{"formula": "H2 adsorbed on Ru(10-15) precovered with 1.8 chd per nm²", "case": "1.69 nm² cell, chd: 1,3-cyclohexadiene", "xc": "optB88-vdW//rev-vdW-DF2", "remark": "the same calculation in rev-vdW-DF2 missed its lab check on clean surfaces; an adsorbed state may be short-lived; it may split as it lands; the clean surface's cell may differ in width", "change in adsorption energy relative to the clean surface (positive = weaker binding) [eV]": 0.07}
{"formula": "HCO* on (CH3)3CN-precovered Mo(321), 3.0 (CH3)3CN nm⁻²", "case": "surface cell area 1.67 nm²", "xc": "RPBE//rev-vdW-DF2", "remark": "the same calculation in rev-vdW-DF2 missed its lab check on clean surfaces; the layer has a lower arrangement that the search missed; the search may have missed a lower arrangement of the layer; the clean surface's cell may differ in width", "change in adsorption energy relative to the clean surface (positive = weaker binding) [eV]": 0.32}
{"formula": "OH adsorbed on Ir(211) precovered with 1.6 (Cp) per nm²", "case": "1.82 nm² cell", "xc": "r2SCAN+rVV10//rev-vdW-DF2", "remark": "the same calculation in rev-vdW-DF2 missed its lab check on clean surfaces; the clean surface's cell may differ in width", "change in adsorption energy relative to the clean surface (positive = weaker binding) [eV]": 0.11}
{"formula": "I_ad on acac/Rh(111) with an acac areal density of 1.9 nm⁻²", "case": "1.57 nm² cell, acac: acetylacetonate", "xc": "RPBE//rev-vdW-DF2", "remark": "the same calculation in rev-vdW-DF2 missed its lab check on clean surfaces; the clean surface's cell may differ in width", "change in adsorption energy relative to the clean surface (positive = weaker binding) [eV]": 0.26}